According to OFR2, InZn<sub>2</sub>Ni [P6<sub>3</sub>/mmc] (on the lattice of NiZn2Al) has a calculated band gap of 0.00 eV.
At the revTPSS level, SiP<sub>2</sub>O<sub>7</sub> [P6<sub>3</sub>/m] (+1% biaxial strain in the (0001) plane) shows a calculated band gap of 6.14 eV.
According to DFT (LDA), HfBi<sub>2</sub>CaO<sub>6</sub> [P-6m2] has a calculated band gap of 0.34 eV.
At the DFT-PBEsol level, Pd<sub>11</sub>Mn [Immm] (+0.8% biaxial strain in the (001) plane) (remark: not the ground state) shows a near-Fermi-level density of states (DOS, window half-width ≈ 0.4 eV) of 1.460 states/eV per atom, a spin polarization P close to the Fermi level of 8.33 %, a maximum local spin moment of 3.895 μ_B, a strain energy of 0.877 meV atom⁻¹ and a half-trace of the in-plane stress tensor (compression negative) of 1.231 GPa.
At the DFT-r2SCAN level, α-Ga<sub>4</sub>GeO<sub>8</sub> (+1.5% uniaxial strain along [010]) shows a calculated E<sub>g</sub>^dir of 2.896 eV.
According to BEEF-vdW, Pd<sub>3</sub>ScCd<sub>2</sub> [P4/mmm] has a wavenumber of the lowest-lying optical phonon at the Brillouin zone centre (negative if imaginary) of 77.89 cm⁻¹.
At the DFT-HSE06 level, Ti<sub>3</sub>HfBa<sub>6</sub>O<sub>14</sub> [Amm2] (on the lattice of Ba6HfZr3O14) shows a calculated band gap of 3.20 eV.
According to MS-B86bl, Ir<sub>2</sub>ScHf [P4<sub>2</sub>/mmc] has a near-Fermi-level density of states (DOS, window half-width ≈ 0.4 eV) of 0.676 states/eV per atom.